- AlLiSe4Zn2 in I-42m, no. 121: r2SCAN E_f -1.05 eV atom⁻¹